Compound; Case; Functional; Remark; Arrhenius desorption activation energy of the intact molecule at 250 °C [eV]; log10[k_des,mol (s⁻¹)] at 150 °C; log10[k_des,mol (s⁻¹)] at 250 °C; log10[k_des,mol (s⁻¹)] at 350 °C
amorphous HfO2 with 6.7 OH/nm²; "tetrakis(dimethylamido)hafnium adsorbed on a full inhibitor layer of (3-aminopropyl)triethoxysilane (bound by APTES + H* → SiC7H18NO2* + C2H6O; 1.7 per nm²), less one molecule per cell,, 1.19 nm² supercell"; transition-state theory on ωB97M-V//r2SCAN+rVV10; "not checked against measurements; one patch of a glass that a learned potential made; the reference layer relaxed to a lower form; with estimated vibrations"; 1.55; 3.8; 7.4; 9.7